PBEsol predicts that the (100) face of orthorhombic NiSi2Zr (Pmn2_1, No. 31) (3.8 Å film) has a work function of 4.4 eV.
PBE predicts that the (111) face of cubic Mo3Ni (Pm-3m, No. 221) (6.6 Å film) has a work function of 4.8 eV.
PBEsol predicts that the (11-20) face of rhombohedral C2NbTa (R-3m, No. 166) (9.5 Å film) has a work function of 4.2 eV.
LDA predicts that a slab cut parallel to the (001) plane of manganese selenide (MnSe) (about 10 Å thick) has a work function of 4.4 eV.
PBEsol gives the (11-20) face of hexagonal Ag2Ba2BiP (P-6m2, No. 187) (7.1 Å film) a work function of 3.7 eV.
PBEsol gives the (001) face of cubic manganese diselenide (MnSe2) (Pa-3, No. 205) (5.8 Å film) (remark: not the ground state; doubtful) a work function of 4.6 eV.
PBEsol+SOC gives a slab cut parallel to the (001) plane of rhodium germanide (RhGe) (about 10 Å thick) a work function of 4.6 eV.
r²SCAN gives the (110) face of tetragonal NiPtRu2 (P4mm, No. 99) (3.8 Å film) a work function of 5.2 eV.